With LDA on r2SCAN geometries, we obtain for the (0001) I3 (T2) stacking fault in magnesium (space group P6$_3$/mmc) (remark: not checked against measurements) a fault energy of 42.6 mJ/m².
Calculations on the etch step (*O)2HfF2 + HF(g) → (*O)HfF3 + *OH (HF breaking the Hf-O back bond; once the site has reacted with 1 HF; Hf in place of the reacting Si atom; the site also has a dative bond to *OH) on α-cristobalite SiO$_2$(101) at a single-silanol coverage of 4.9 groups/nm² (periodic slab with a lateral area of 1.63 nm²) with r2SCAN+rVV10 (remark: the saddle covers only part of the step) yield a zero-point correction to the activation barrier (from the adsorbed state) of -0.07 eV and a zero-point correction to the transition-state energy (relative to the separated reactants) of 0.01 eV.
With PBE0-D3(BJ)//ωB97X-D3(BJ), we obtain for the gas-phase addition VOCl3 + N2H4 → V(NH2NH)(OH)Cl3 (remark: not checked against measurements) an activation enthalpy at 298 K (from separated reactants, singlet path) of 74.8 kJ/mol.
Calculations on the etch step *MoOF3 + *F → MoOF4(g) (the Mo is an adatom, and takes F from the terrace) on Mo(110) bearing 3.6 terrace F per nm² (lateral cell area of 1.12 nm²) with RPBE//r2SCAN+rVV10 (remark: not checked against measurements; a lower path may exist; other bonds change too; the saddle may be that of another motion) yield an activation barrier of 1.19 eV, a reverse barrier (from the adsorbed products) of 0.91 eV and an overall barrier (largest rise from any state to a later one, desorption included) of 2.44 eV.
With optB88-vdW//rev-vdW-DF2, we obtain for the reaction SiH4* + Cl* → SiH3* + HCl* on Si-terminated C54-TiSi2(111) precovered with 10.3 Cl per nm² (1.36 nm² cell) (remark: the same calculation in rev-vdW-DF2 missed its lab check on clean surfaces' barriers; the surface itself rearranges; the layer rearranges into a lower form than its reference; an adsorbed state may be short-lived; the layer has a lower arrangement that the search missed; the layer rearranges into a higher form than its reference, and a lower one may exist; may include a further rebuilding of the surface; a lower path may have been missed; only an estimate, as no saddle converged) a reverse activation barrier from the separately adsorbed products of 1.39 eV.
With LAK on r2SCAN geometries, we obtain for an O atom (bonded to 2 In and 2 Zn; 3.73 Å from the defect) at interstitial H (charge -1; as a hydroxyl; nearest metals Zn at 2.3 Å, Zn at 2.5 Å, In at 2.8 Å, In at 2.8 Å and Zn at 2.9 Å) in amorphous indium gallium zinc oxide with an atomic ratio of In:Ga:Zn = 3:1:2 (remark: such values missed their lab check; a learned potential made the glass; it may ionize in a larger cell; metals trap two of the electrons, and in HSE06 such forms are almost never as stable as charge +1) a quadrupole coupling C_Q of ¹⁷O of 1.72 MHz.
Calculations on a Si dangling bond (backed by two Ge and one Si) with added H near the interface of HfO2/SiO2 on Si0.75Ge0.25(001) strained to Si (0.6 Å into the Si0.75Ge0.25 from interface 4, the lower (001) face of Si0.75Ge0.25 against SiO2) with HSE06 (remark: one site in one model; a lower structure may be missing; this method missed its lab check) yield a binding energy (positive if bound) relative to interstitial H 6.6 Å into the Si0.75Ge0.25 (Fermi level at the VBM of Si0.75Ge0.25) of 2.12 eV, a binding energy (positive if bound) relative to interstitial H 6.6 Å into the Si0.75Ge0.25 (Fermi level at mid-gap of Si0.75Ge0.25) of 2.58 eV and a binding energy (positive if bound) relative to interstitial H 6.6 Å into the Si0.75Ge0.25 (Fermi level at the CBM of Si0.75Ge0.25) of 1.79 eV.
With PBEsol, we obtain for Pca2₁ Hf$_{0.5}$Zr$_{0.5}$O$_2$ with 6.25% Ce on the cation sites ((111) film with ε$_{xx}$ = ε$_{yy}$ = +1% in the film plane, one Hf$_{15}$Zr$_{15}$Ce$_2$O$_{64}$ SQS supercell, homogeneous reversal via space group Pbcm, O atoms traversing the cation planes) (remark: the same calculation in r2SCAN+rVV10 missed its lab check; real films switch at far lower fields) an intrinsic coercive field from the path's steepest slope (forward) of 16.0 MV/cm and an intrinsic coercive field from the path's steepest slope (backward) of 16.4 MV/cm.